First-principles data

## wurtzite Al0.67Sc0.33N(0001) thin-film capacitor with its top and bottom Pt(111) electrodes shorted together, 6 cation planes thick, ordered alloy with zigzag chains of the rarer cation, fcc Pt strained to fit the film, abrupt single-domain model, at the interface that the polarization points toward
r2SCAN+rVV10 results
remark: not checked against measurements
d(outermost film cations–first electrode plane): 2.42 angstrom
rumpling of the electrode's first atomic plane: 0.07 angstrom
electrode Bader charge (half nearest the interface): -5.31 e/nm²
average Bader charge of the film's outermost N atoms: -2.18 e
Δz_max of the film's N beyond its outermost cations: -0.47 angstrom

## tetragonal KNbO3(001) thin film (space group P4mm) with palladium (001) top and bottom electrodes shorted together, 17 cation planes thick, ending in KO, fcc Pd strained to fit the film, abrupt single-domain model, at the interface that the polarization points toward
r2SCAN+rVV10 results
remark: not checked against measurements
d(outermost film cations–first electrode plane): 2.54 angstrom
rumpling of the electrode's first atomic plane: 0.41 angstrom
electrode Bader charge (half nearest the interface): 0.58 e/nm²
average Bader charge of the film's outermost O atoms: -1.13 e
Δz_max of the film's O beyond its outermost cations: 0.15 angstrom

## P4mm PbTiO3(001) ferroelectric capacitor with SrO-terminated SrRuO3(001) top and bottom electrodes in short circuit, 17 cation planes thick, ending in TiO2, cubic perovskite SrRuO3 strained to fit the film, abrupt single-domain model, with Zr in place of all the outermost cations at its top interface, polarized toward the top interface, at the interface that the polarization points away from
r2SCAN+rVV10 results
remark: not checked against measurements
d(outermost film cations–first electrode plane): 2.07 angstrom
rumpling of the electrode's first atomic plane: 0.25 angstrom
electrode Bader charge (half nearest the interface): 2.50 e/nm²
average Bader charge of the film's outermost O atoms: -1.29 e
Δz_max of the film's O beyond its outermost cations: 0.25 angstrom

## shorted VN/BaTiO3/VN ferroelectric capacitor (tetragonal P4mm film, all layers (001)-oriented), 17 cation planes thick, ending in BaO, rock-salt VN strained to fit the film, abrupt single-domain model, at the interface that the polarization points away from
r2SCAN+rVV10 results
remark: not checked against measurements
d(outermost film cations–first electrode plane): 2.80 angstrom
rumpling of the electrode's first atomic plane: 0.71 angstrom
electrode Bader charge (half nearest the interface): 1.35 e/nm²
average Bader charge of the film's outermost O atoms: -1.23 e
Δz_max of the film's O beyond its outermost cations: 0.61 angstrom

## shorted MFM capacitor with a Pca21 ZrO2(001) ferroelectric layer and LaNiO3(001) electrodes (NiO2 termination), 8 cation planes thick, cubic perovskite LaNiO3 strained to fit the film, abrupt single-domain model, polarization counted from cubic fluorite, at the interface that the polarization points away from
r2SCAN+rVV10 results
remark: not checked against measurements; the electrode is strained by up to 5.7%; an electrode reconstructed
d(outermost film cations–first electrode plane): 2.57 angstrom
rumpling of the electrode's first atomic plane: 0.99 angstrom
electrode Bader charge (half nearest the interface): -1.16 e/nm²
average Bader charge of the film's outermost O atoms: -1.05 e
Δz_max of the film's O beyond its outermost cations: 0.91 angstrom

## P4mm BaTiO3(001) ferroelectric capacitor with SrO-terminated SrRuO3(001) top and bottom electrodes in short circuit, 17 cation planes thick, ending in TiO2, cubic perovskite SrRuO3 strained to fit the film, abrupt single-domain model, with Hf in place of all the outermost cations at its top interface, polarized toward the top interface, at the interface that the polarization points away from
r2SCAN+rVV10 results
remark: not checked against measurements
d(outermost film cations–first electrode plane): 1.95 angstrom
rumpling of the electrode's first atomic plane: 0.07 angstrom
electrode Bader charge (half nearest the interface): 1.62 e/nm²
average Bader charge of the film's outermost O atoms: -1.31 e
Δz_max of the film's O beyond its outermost cations: 0.10 angstrom

## a shorted capacitor of polar (Pca21) ZrO2 (001) between Hf-ended HfN(111) electrodes, 8 cation planes thick, rock-salt HfN strained to fit the film, abrupt single-domain model, polarization counted from cubic fluorite, at the interface that the polarization points toward
r2SCAN+rVV10 results
remark: not checked against measurements; the film reconstructed here
d(outermost film cations–first electrode plane): 2.72 angstrom
rumpling of the electrode's first atomic plane: 0.30 angstrom
electrode Bader charge (half nearest the interface): 5.15 e/nm²
average Bader charge of the film's outermost O atoms: -1.40 e
Δz_max of the film's O beyond its outermost cations: 1.44 angstrom

## (100)-oriented t-ZrO2 (P42/nmc) between two molybdenum (110) electrodes shorted together, 8 cation planes thick, clamped to the polar phase's lattice, pseudocubic indices, fourfold axis in the plane along the polar phase's long axis, bcc Mo strained to fit the film, abrupt single-domain model, at the narrower of its two interfaces
r2SCAN+rVV10 results
remark: not checked against measurements
d(outermost film cations–first electrode plane): 2.65 angstrom
rumpling of the electrode's first atomic plane: 0.28 angstrom
electrode Bader charge (half nearest the interface): 2.13 e/nm²
average Bader charge of the film's outermost O atoms: -1.26 e
Δz_max of the film's O beyond its outermost cations: 1.30 angstrom

## wurtzite Al0.67Sc0.33N(0001) thin-film capacitor with its top and bottom Ta(111) electrodes shorted together, 8 cation planes thick, ordered alloy with zigzag chains of the rarer cation, bcc Ta strained to fit the film, single domain, at the interface that the polarization points away from
r2SCAN+rVV10 results
remark: not checked against measurements; the electrode is strained by up to 5.3%; an electrode reconstructed; an interface reacted
d(outermost film cations–first electrode plane): 2.41 angstrom
rumpling of the electrode's first atomic plane: 0.06 angstrom
electrode Bader charge (half nearest the interface): 3.58 e/nm²
average Bader charge of the film's outermost N atoms: -2.10 e
Δz_max of the film's N beyond its outermost cations: 0.81 angstrom

## wurtzite Al0.67Sc0.33N(0001) thin-film capacitor with its top and bottom Al(111) electrodes shorted together, 8 cation planes thick, ordered alloy with zigzag chains of the rarer cation, fcc Al strained to fit the film, abrupt single-domain model, with 1/3 N removed and 1/3 O added for each outermost cation at its top interface, polarized toward the top interface, at the interface that the polarization points away from
r2SCAN+rVV10 results
remark: not checked against measurements; an electrode reconstructed
d(outermost film cations–first electrode plane): 2.58 angstrom
rumpling of the electrode's first atomic plane: 0.88 angstrom
electrode Bader charge (half nearest the interface): 5.47 e/nm²
average Bader charge of the film's outermost N atoms: -2.28 e
Δz_max of the film's N beyond its outermost cations: 0.56 angstrom

## TiN(001)/wz-Al0.67Sc0.33N(0001)/TiN(001) stack in short circuit, interface with P oriented away from the electrode, 8 cation planes in the film, ordered zigzag chains of minority cations, film's in-plane lattice imposed on NaCl-type TiN, abrupt monodomain model
r2SCAN+rVV10 results
remark: not checked against measurements; the electrode is strained by up to 5.6%
d(outermost film cations–first electrode plane): 2.73 angstrom
rumpling of the electrode's first atomic plane: 0.36 angstrom
electrode Bader charge (half nearest the interface): 2.85 e/nm²
average Bader charge of the film's outermost N atoms: -2.06 e
Δz_max of the film's N beyond its outermost cations: 0.58 angstrom

## a shorted capacitor of polar (Pca21) Hf0.5Zr0.5O2 (111) between N-ended VN(111) electrodes, 6 cation planes thick, ordered alloy, rock-salt VN strained to fit the film, abrupt single-domain model, polarization counted from cubic fluorite, at the interface that the polarization points toward
r2SCAN+rVV10 results
remark: not checked against measurements; the electrode is strained by up to 6.9%; an electrode reconstructed
d(outermost film cations–first electrode plane): 3.08 angstrom
rumpling of the electrode's first atomic plane: 1.71 angstrom
electrode Bader charge (half nearest the interface): -0.96 e/nm²
average Bader charge of the film's outermost O atoms: -1.31 e
Δz_max of the film's O beyond its outermost cations: 0.84 angstrom

## a shorted capacitor of tetragonal (P4mm) PbTiO3 (001) between Ru-ended RuAl(001) electrodes, 17 cation planes thick, ending in TiO2, CsCl-type RuAl strained to fit the film, abrupt single-domain model, at the interface that the polarization points away from
r2SCAN+rVV10 results
remark: not checked against measurements; the electrode is strained by up to 8.0%
d(outermost film cations–first electrode plane): 2.32 angstrom
rumpling of the electrode's first atomic plane: 0.00 angstrom
electrode Bader charge (half nearest the interface): 2.57 e/nm²
average Bader charge of the film's outermost O atoms: -1.14 e
Δz_max of the film's O beyond its outermost cations: 0.29 angstrom

## W/o-Hf0.5Zr0.5O2/W stack in short circuit ((001)-oriented Pca2_1 film, (110)-oriented metal), 8 cation planes thick, ordered alloy, bcc W strained to fit the film, abrupt single-domain model, polarization counted from cubic fluorite, with 1 O added for each outermost cation at its top interface, polarized toward the top interface, at the interface that the polarization points toward
r2SCAN+rVV10 results
remark: not checked against measurements
d(outermost film cations–first electrode plane): 2.75 angstrom
rumpling of the electrode's first atomic plane: 0.51 angstrom
electrode Bader charge (half nearest the interface): 7.24 e/nm²
average Bader charge of the film's outermost O atoms: -1.24 e
Δz_max of the film's O beyond its outermost cations: 1.35 angstrom

## a shorted capacitor of wurtzite AlN (0001) between V-ended VN(111) electrodes, 8 cation planes thick, rock-salt VN strained to fit the film, abrupt single-domain model, at the interface that the polarization points away from
r2SCAN+rVV10 results
remark: not checked against measurements; the electrode is strained by up to 5.6%; an electrode reconstructed
d(outermost film cations–first electrode plane): 2.48 angstrom
rumpling of the electrode's first atomic plane: 0.22 angstrom
electrode Bader charge (half nearest the interface): 5.57 e/nm²
average Bader charge of the film's outermost N atoms: -2.26 e
Δz_max of the film's N beyond its outermost cations: 0.77 angstrom

## polar o-HfO2(001) (space group Pca2_1) between TaN(001) electrodes in short circuit, 8 cation planes thick, rock-salt TaN strained to fit the film, abrupt single-domain model, polarization counted from cubic fluorite, at the interface that the polarization points toward
r2SCAN+rVV10 results
remark: not checked against measurements; the electrode is strained by up to 6.4%; an electrode reconstructed; the film reconstructed here
d(outermost film cations–first electrode plane): 2.41 angstrom
rumpling of the electrode's first atomic plane: 1.45 angstrom
electrode Bader charge (half nearest the interface): -0.89 e/nm²
average Bader charge of the film's outermost O atoms: -1.32 e
Δz_max of the film's O beyond its outermost cations: 0.69 angstrom

## (0001)-oriented wurtzite-type Al0.67Sc0.33N between W-terminated WN(0001) electrodes at zero bias, 8 cation planes thick, ordered alloy with zigzag chains of the rarer cation, NiAs-type WN strained to fit the film, abrupt single-domain model, at the interface that the polarization points toward
r2SCAN+rVV10 results
remark: not checked against measurements
d(outermost film cations–first electrode plane): 2.57 angstrom
rumpling of the electrode's first atomic plane: 0.23 angstrom
electrode Bader charge (half nearest the interface): -3.92 e/nm²
average Bader charge of the film's outermost N atoms: -2.21 e
Δz_max of the film's N beyond its outermost cations: -0.43 angstrom

## polar Pca2_1 ZrO2(001) slab between the N faces of two MoN(0001) electrodes shorted together, 8 cation planes thick, NiAs-type MoN strained to fit the film, abrupt single-domain model, polarization counted from cubic fluorite, at the interface that the polarization points away from
r2SCAN+rVV10 results
remark: not checked against measurements; the electrode is strained by up to 7.6%; an electrode reconstructed
d(outermost film cations–first electrode plane): 3.83 angstrom
rumpling of the electrode's first atomic plane: 0.36 angstrom
electrode Bader charge (half nearest the interface): 1.98 e/nm²
average Bader charge of the film's outermost O atoms: -1.21 e
Δz_max of the film's O beyond its outermost cations: 1.30 angstrom

## Ru/o-Hf0.5Zr0.5O2/Ru stack in short circuit ((111)-oriented Pca2_1 film, (0001)-oriented metal), 6 cation planes thick, ordered alloy, hcp Ru strained to fit the film, abrupt single-domain model, polarization counted from cubic fluorite, with 1/2 O removed and 1/2 F added for each outermost cation at its top interface, polarized toward the top interface, at the interface that the polarization points toward
r2SCAN+rVV10 results
remark: not checked against measurements
d(outermost film cations–first electrode plane): 2.71 angstrom
rumpling of the electrode's first atomic plane: 0.12 angstrom
electrode Bader charge (half nearest the interface): -2.31 e/nm²
average Bader charge of the film's outermost F atoms: -0.82 e
average Bader charge of the film's outermost O atoms: -1.25 e
Δz_max of the film's F beyond its outermost cations: 0.23 angstrom

## a shorted capacitor of polar (Pca21) Hf0.5Zr0.5O2 (111) between Mo(111) electrodes, 6 cation planes thick, ordered alloy, bcc Mo strained to fit the film, abrupt single-domain model, polarization counted from cubic fluorite, at the interface that the polarization points toward
r2SCAN+rVV10 results
remark: not checked against measurements; the electrode is strained by up to 7.2%
d(outermost film cations–first electrode plane): 2.66 angstrom
rumpling of the electrode's first atomic plane: 0.09 angstrom
electrode Bader charge (half nearest the interface): -0.04 e/nm²
average Bader charge of the film's outermost O atoms: -1.32 e
Δz_max of the film's O beyond its outermost cations: 0.81 angstrom

## polar Pca2_1 Hf0.5Zr0.5O2(001) slab between the Ti faces of two TiN(111) electrodes shorted together, 8 cation planes thick, ordered alloy, rock-salt TiN strained to fit the film, abrupt single-domain model, polarization counted from cubic fluorite, with 1/2 O removed for each outermost cation at its top interface, polarized toward the top interface, at the interface that the polarization points toward
r2SCAN+rVV10 results
remark: not checked against measurements; the film became distorted at an interface; the film reconstructed here
d(outermost film cations–first electrode plane): 2.57 angstrom
rumpling of the electrode's first atomic plane: 0.16 angstrom
electrode Bader charge (half nearest the interface): 3.14 e/nm²
average Bader charge of the film's outermost O atoms: -1.45 e
Δz_max of the film's O beyond its outermost cations: 1.25 angstrom

## shorted thin-film capacitor of wurtzite-structured Al0.67Sc0.33N(0001) with Al-terminated CoAl(001) as top and bottom electrodes, 8 cation planes thick, ordered alloy with zigzag chains of the rarer cation, CsCl-type CoAl strained to fit the film, abrupt single-domain model, at the interface that the polarization points toward
r2SCAN+rVV10 results
remark: not checked against measurements
d(outermost film cations–first electrode plane): 2.76 angstrom
rumpling of the electrode's first atomic plane: 0.17 angstrom
electrode Bader charge (half nearest the interface): -3.00 e/nm²
average Bader charge of the film's outermost N atoms: -2.24 e
Δz_max of the film's N beyond its outermost cations: -0.47 angstrom

## wurtzite AlN(0001) thin-film capacitor with its top and bottom W(110) electrodes shorted together, 12 cation planes thick, bcc W strained to fit the film, abrupt single-domain model, at the interface that the polarization points away from
r2SCAN+rVV10 results
remark: not checked against measurements
d(outermost film cations–first electrode plane): 2.62 angstrom
rumpling of the electrode's first atomic plane: 0.05 angstrom
electrode Bader charge (half nearest the interface): 4.08 e/nm²
average Bader charge of the film's outermost N atoms: -2.16 e
Δz_max of the film's N beyond its outermost cations: 0.73 angstrom

## a shorted capacitor of monoclinic (P21/c) ZrO2 (001) between Ru(0001) electrodes, 8 cation planes thick, clamped to the polar phase's lattice, twofold axis a along the polar phase's long axis, hcp Ru strained to fit the film, abrupt single-domain model, at the wider of its two interfaces
r2SCAN+rVV10 results
remark: not checked against measurements; the electrode is strained by up to 5.5%
d(outermost film cations–first electrode plane): 2.80 angstrom
rumpling of the electrode's first atomic plane: 0.25 angstrom
electrode Bader charge (half nearest the interface): 0.57 e/nm²
average Bader charge of the film's outermost O atoms: -1.23 e
Δz_max of the film's O beyond its outermost cations: 1.08 angstrom

## metal-ferroelectric-metal stack of (111)-oriented Pca2_1 Hf0.5Zr0.5O2 and Ag(111) electrodes at zero bias, 6 cation planes thick, ordered alloy, fcc Ag strained to fit the film, abrupt single-domain model, polarization counted from cubic fluorite, at the interface that the polarization points away from
r2SCAN+rVV10 results
remark: not checked against measurements; the electrode is strained by up to 6.6%; an electrode reconstructed
d(outermost film cations–first electrode plane): 3.49 angstrom
rumpling of the electrode's first atomic plane: 1.56 angstrom
electrode Bader charge (half nearest the interface): 0.90 e/nm²
average Bader charge of the film's outermost O atoms: -1.29 e
Δz_max of the film's O beyond its outermost cations: 1.16 angstrom

## a shorted capacitor of wurtzite Al0.67Sc0.33N (0001) between Mo(110) electrodes, 8 cation planes thick, ordered alloy with zigzag chains of the rarer cation, bcc Mo strained to fit the film, abrupt single-domain model, with 2/3 N added for each outermost cation at its top interface, polarized away from the top interface, at the interface that the polarization points away from
r2SCAN+rVV10 results
remark: not checked against measurements; an electrode reconstructed
d(outermost film cations–first electrode plane): 2.93 angstrom
rumpling of the electrode's first atomic plane: 1.31 angstrom
electrode Bader charge (half nearest the interface): 11.88 e/nm²
average Bader charge of the film's outermost N atoms: -1.72 e
Δz_max of the film's N beyond its outermost cations: 3.78 angstrom

## a shorted capacitor of tetragonal (P4mm) PbTiO3 (001) between Pt(001) electrodes, 17 cation planes thick, ending in PbO, at -2% biaxial strain, fcc Pt strained to fit the film, abrupt single-domain model, at the interface that the polarization points toward
r2SCAN+rVV10 results
remark: not checked against measurements
d(outermost film cations–first electrode plane): 2.70 angstrom
rumpling of the electrode's first atomic plane: 0.12 angstrom
electrode Bader charge (half nearest the interface): -2.42 e/nm²
average Bader charge of the film's outermost O atoms: -1.16 e
Δz_max of the film's O beyond its outermost cations: -0.61 angstrom

## shorted thin-film capacitor of wurtzite-structured AlN(0001) with O-terminated IrO2(101) as top and bottom electrodes, 8 cation planes thick, rutile IrO2 strained to fit the film, single domain, at the interface that the polarization points toward
r2SCAN+rVV10 results
remark: not checked against measurements; an electrode reconstructed; an interface reacted
d(outermost film cations–first electrode plane): 1.68 angstrom
rumpling of the electrode's first atomic plane: 0.00 angstrom
electrode Bader charge (half nearest the interface): -6.82 e/nm²
average Bader charge of the film's outermost N atoms: -2.37 e
Δz_max of the film's N beyond its outermost cations: -0.41 angstrom

## shorted thin-film capacitor of wurtzite-structured AlN(0001) with Ta-terminated TaC(111) as top and bottom electrodes, 8 cation planes thick, rock-salt TaC strained to fit the film, abrupt single-domain model, at the interface that the polarization points away from
r2SCAN+rVV10 results
remark: not checked against measurements
d(outermost film cations–first electrode plane): 2.68 angstrom
rumpling of the electrode's first atomic plane: 0.00 angstrom
electrode Bader charge (half nearest the interface): 4.34 e/nm²
average Bader charge of the film's outermost N atoms: -2.24 e
Δz_max of the film's N beyond its outermost cations: 0.55 angstrom

## polar orthorhombic Hf0.5Zr0.5O2(001) thin film (space group Pca2_1) with silicon-terminated CoSi2(001) top and bottom electrodes shorted together, 8 cation planes thick, ordered alloy, fluorite-type CoSi2 strained to fit the film, abrupt single-domain model, polarization counted from cubic fluorite, at the interface that the polarization points away from
r2SCAN+rVV10 results
remark: not checked against measurements; the electrode is strained by up to 5.1%
d(outermost film cations–first electrode plane): 2.85 angstrom
rumpling of the electrode's first atomic plane: 0.09 angstrom
electrode Bader charge (half nearest the interface): 4.18 e/nm²
average Bader charge of the film's outermost O atoms: -1.50 e
Δz_max of the film's O beyond its outermost cations: 1.22 angstrom

## shorted ferroelectric capacitor with P4mm BaTiO3(001) meeting the terminal Co plane of CoAl(001) at both interfaces, 17 cation planes thick, ending in BaO, CsCl-type CoAl strained to fit the film, abrupt single-domain model, at the interface that the polarization points toward
r2SCAN+rVV10 results
remark: not checked against measurements
d(outermost film cations–first electrode plane): 2.26 angstrom
rumpling of the electrode's first atomic plane: 0.24 angstrom
electrode Bader charge (half nearest the interface): -0.10 e/nm²
average Bader charge of the film's outermost O atoms: -1.25 e
Δz_max of the film's O beyond its outermost cations: 0.07 angstrom

## shorted thin-film capacitor of wurtzite-structured ZnO(0001) with Nb-terminated NbN(111) as top and bottom electrodes, 8 cation planes thick, rock-salt NbN strained to fit the film, single domain, at the interface that the polarization points toward
r2SCAN+rVV10 results
remark: not checked against measurements; an interface reacted; the film reconstructed here
d(outermost film cations–first electrode plane): 3.14 angstrom
rumpling of the electrode's first atomic plane: 0.00 angstrom
electrode Bader charge (half nearest the interface): 11.13 e/nm²
average Bader charge of the film's outermost O atoms: -1.33 e
Δz_max of the film's O beyond its outermost cations: 1.99 angstrom